Cd3V14C7 (P-3m1) / DFT-r2SCAN / ρ 6.57 g/cc / E_coh 5.54 eV per atom / electronic DOS g(EF) 0.452 per eV per atom
In4Bi3Te7 (R-3m) / r²SCAN+rVV10 / formation energy from the elements -0.30 eV per atom
PtMg3 (P63cm) / DFT-r2SCAN / magnetization M 0.00 μB/atom
ZnSbO3Cl (R-3) / r²SCAN+rVV10 / volume 20.5 Å3/atom